Simulation summary

## PdAuO2 (P63/mmc)
r2SCAN meta-GGA results
remark: metallic, and in good metals electrons carry most of the heat
B/G: 5.98
transverse wave speed cT: 1.61 km/s
mean sound speed: 1.82 km/s
θD: 228 K
minimum lattice thermal conductivity κ_min: 0.74 W m-1 K-1

## SrIr3Zn2 (P6/mmm)
r2SCAN meta-GGA results
B/G: 4.81

## Ba3NiO4 (R-3)
r²SCAN+U results
B/G: 2.24
longitudinal sound velocity vL: 4.53 km/s
transverse wave speed cT: 2.40 km/s
mean sound speed: 2.68 km/s
θD: 301 K
minimum lattice thermal conductivity κ_min: 0.74 W m-1 K-1

## Ti2MnRu (P4/mmm)
r2SCAN meta-GGA results
B/G: 2.47

## V2CrPd (P4/mmm)
r2SCAN meta-GGA results
B/G: 2.93